1. monoclinic HfO$_2$ (#14), substitutional vanadium on the hafnium site, charge +1: r2SCAN Bader charge of Hf (mean over 3 atoms 3.5 Å from the defect's centre) 2.65 e, Bader charge of Hf (one atom 3.6 Å from the defect's centre) 2.65 e, Bader charge of O (one atom 3.7 Å from the defect's centre) -1.29 e, Bader charge of Hf (one atom 3.8 Å from the defect's centre) 2.65 e, Bader charge of Hf (one atom 3.9 Å from the defect's centre) 2.66 e, Bader charge of O (one atom 4.3 Å from the defect's centre) -1.35 e
2. HfZrO$_4$ (hafnium zirconium oxide) (#7), gallium–vacancy complex (Ga$_\text{Hf}$–V$_\text{O}$), polar orthorhombic phase, Hf and Zr in alternate (001) planes, charge -1, on the O site with 2 Hf at 2.04 to 2.14 Å and 1 Zr at 2.17 Å, atom: Hf with 6 O at 2.01 to 2.24 Å, 2.2 Å from the defect: r2SCAN Bader charge of Hf (ground state) 2.56 e, change in the Bader charge of Hf (from the perfect crystal) -0.11 e